DFT results

## Si-I, interstitial Fe complexed with a substitutional Ga dopant, charge +1, spin 2, about Cs symmetry, nucleus: Si with 4 Si at 2.36 to 2.42 Å and 1 Fe at 2.72 Å, 2.72 Å from the atom with the most spin
HSE06 results
net spin on the atom (in its Voronoi cell): 0.036 electrons
net s spin on the atom (in its PAW sphere): 0.003 electrons
net p spin on the atom (in its PAW sphere): 0.017 electrons
net d spin on the atom (in its PAW sphere): 0.001 electrons

## 4H-SiC, interstitial O complexed with N on the C site, 4H polytype, charge 0, spin 1/2, on the quasi-cubic site of C, about Cs symmetry, nucleus: Si with 1 O at 1.62 Å, 2 C at 1.85 Å and 1 N at 1.95 Å, with the most spin
HSE06 results
remark: this charge is never the stable one
net spin on the atom (in its Voronoi cell): 0.282 electrons
net s spin on the atom (in its PAW sphere): 0.031 electrons
net p spin on the atom (in its PAW sphere): 0.084 electrons
net d spin on the atom (in its PAW sphere): 0.023 electrons